Simulation summary

compound, system, theory, remark, formation energy of the +1 charge state [eV]
interstitial H near the interface of Al2O3 on 4H-SiC(0001), "1.2 Å into the amorphous Al2O3 from interface 1, the Si face, (0001), of 4H-SiC against Al2O3, bonded to 1 O at charge +1, bonded to 2 Al at charge -1, Fermi level at the VBM of 4H-SiC, against H2 molecules", r2SCAN, one site in one model; includes a wider rearrangement of the stack; not checked against measurements, -1.61